At the optPBE-vdW level, ScNa2PSe2S2 (P2/m) shows an electron effective mass of 0.26 m_e.
According to LDA, GaCd2LiSe4 (I-4) has an electron effective mass of 0.13 m_e.